Computed values

Within HSE06, Pd substituting for Sn in NiAs-type SnCu (P63/mmc) (1 in 16) is found to have an energy of substitution of 0.2 eV.